DFT results

crystal	space group	theory	enthalpy of formation [eV/atom]
K2HgGeSe4	No. 121	HSE06 hybrid DFT	-0.80
Zr2Ti2TeSe4S3	No. 6	rev-vdW-DF2	-1.31